First-principles data

formula  system  functional  remark  mean absolute ¹¹⁵In quadrupolar coupling constant C_Q over all sites [MHz]  mean absolute ¹¹⁵In quadrupolar coupling constant C_Q over the 6 sites coordinated by 4 O atoms [MHz]  mean absolute ¹¹⁵In quadrupolar coupling constant C_Q over the 32 sites coordinated by 5 O atoms [MHz]  mean absolute ¹¹⁵In quadrupolar coupling constant C_Q over the 34 sites coordinated by 6 O atoms [MHz]
amorphous In2O3  72 In atoms, quenched structure 7, no defects  r2SCAN with semicore states  such values missed their lab check, which had only other elements; a learned potential made the glass  221  276  249  185